DFT results

PbPaUS₆ (lead protactinium uranium sulfide) [P-31c, trigonal] by r2SCAN+rVV10 -> theoretical electronic band gap 0.77 eV
Na₂ScIrO₆ (sodium scandium iridium oxide) [I4/m, tetragonal] by HSE06 -> theoretical electronic band gap 0.00 eV
Mn₂O₃F [C2, monoclinic] by r2SCAN+U -> theoretical electronic band gap 0.00 eV
SrCaBi intermetallic [P4/nmm, tetragonal] by HSE06 -> theoretical electronic band gap 0.00 eV
Mn₂Fe intermetallic [C2/c, monoclinic] by r2SCAN -> theoretical electronic band gap 0.00 eV
Na₂CaTeS₄ [Imma, orthorhombic] by HSE06 -> theoretical electronic band gap 1.14 eV
HfTi₅C₆ (hafnium titanium carbide) [C2/m, monoclinic] by r2SCAN -> theoretical electronic band gap 0.00 eV
ZnFeO3 [P-1] by HSE06 -> theoretical electronic band gap 1.94 eV
BeP₂O₆ [P2₁/c, monoclinic] by HSE06 -> theoretical electronic band gap 8.21 eV
Ag3NiCl8 [C2/m] by HSE06 -> theoretical electronic band gap 0.75 eV
CsCuNiF₅ (cesium copper nickel fluoride) [Imma, orthorhombic] by r2SCAN+U -> theoretical electronic band gap 2.52 eV
WO2(TeO3) [Cc] by HSE06 -> theoretical electronic band gap 3.60 eV
CsRbHfF₆ (cesium rubidium hafnium fluoride) [P-31c, trigonal] by HSE06 -> theoretical electronic band gap 8.75 eV
Mn₂TeO₆ [Pbcm, orthorhombic] by HSE06 -> theoretical electronic band gap 1.66 eV
Ni₃Cu₄ intermetallic [I4/mmm, tetragonal] by r2SCAN -> theoretical electronic band gap 0.00 eV
BiCrO4 [P21/c] by r2SCAN+U+rVV10 -> theoretical electronic band gap 0.75 eV
C8H17B10NO [P21] by HSE06 -> theoretical electronic band gap 5.37 eV
Cs₂LaPuSe₄ (cesium lanthanum plutonium selenide) [P2/m, monoclinic] by r2SCAN+rVV10 -> theoretical electronic band gap 0.73 eV
Na₂Ba₂B₁₀O₁₇(OH)₂ [C2, monoclinic] by HSE06 -> theoretical electronic band gap 6.62 eV
NbRh₂Al₃ intermetallic [P4/mmm, tetragonal] by r2SCAN -> theoretical electronic band gap 0.00 eV
C12H17N3O7 [P-1] by HSE06 -> theoretical electronic band gap 3.21 eV
GeSeS [Pmm2] by HSE06 -> theoretical electronic band gap 0.90 eV
Tl₂BaO₄ (thallium barium oxide) [Fd-3m, cubic] by HSE06 -> theoretical electronic band gap 1.84 eV
PtTe₅ (platinum telluride) [C2/m, monoclinic] by HSE06 -> theoretical electronic band gap 0.00 eV
NiS6Br2 [P-1] by HSE06 -> theoretical electronic band gap 2.22 eV
B2Cl4 [Pbca] by HSE06 -> theoretical electronic band gap 4.00 eV
C₈H₁₀N₄Se₂ [C2/c, monoclinic] by HSE06 -> theoretical electronic band gap 2.97 eV
TlMgTeI [P3m1, trigonal] by HSE06 -> theoretical electronic band gap 2.44 eV
C14H12CdO8S [P2/c] by r2SCAN+rVV10 -> theoretical electronic band gap 3.63 eV
K₂Cu₂MnBr₆ (potassium copper manganese bromide) [C2/m, monoclinic] by r2SCAN+U+rVV10 -> theoretical electronic band gap 1.87 eV
K₂MgSiO₄ [Pca2₁, orthorhombic] by HSE06 -> theoretical electronic band gap 5.88 eV
CsTc(PO₄)₂ [R-3, rhombohedral] by HSE06 -> theoretical electronic band gap 1.04 eV